Calculated properties

| formula | symmetry | system | functional | remark | result | experimental value |
|---|---|---|---|---|---|---|
| rhombohedral indium gallium aluminum nitride In3GaAlN5 | R3m | - | DFT (PBEsol) | - | θ_D from the mean sound velocity 454.1 K | - |
| hexagonal Ta-Nb compound Ta4Nb3 | P6/mmm | (0001) biaxial strain, ε_∥ = -3.6%, ε_⊥ = 0 | AM05 | - | calculated E_g 0.00 eV | - |
| trigonal Al3Ga3N5As | P3m1 | - | PET-MAD-S 1.6 (machine-learned potential) | - | incompressibility 158 GPa | - |
| LaMg | Cmcm | - | MACE-MPA-0 (machine-learned potential) | doubtful: it relaxed to a cell whose proportions differ from the given one's by over 8% | heat of formation 0.05 eV atom⁻¹ | LaMg (β-brass type, Pm-3m): formation enthalpy = -24.3 kJ/mol (292 K) |
| RbAlPH | P63mc | +1.5% biaxial strain in the (0001) plane | DFT-LDA | without LO-TO splitting | highest Γ-point phonon frequency 1678 cm^-1 | - |
| ScIn2AlO6 | C2/m | - | DFT (PBEsol) | - | polycrystalline transverse sound velocity 3.857 km s⁻¹; θ_D from the mean sound velocity 575.4 K | - |
| Mo4TeSSe6 | Cm | - | r2SCAN+D3(BJ) | - | S–neighbour distance averaged over the 3 closest atoms 2.414 Å; Te–neighbour distance averaged over the 3 closest atoms 2.699 Å | - |
| triclinic KB3S5 | P1 | uniaxial strain ∥ [010]: +2.4%, transverse dimensions constant | MACE-MPA-0 (machine-learned potential) | - | ΔE vs. the undeformed cell 4.693 meV atom⁻¹; uniaxial normal stress (compression negative) 2.833 GPa | - |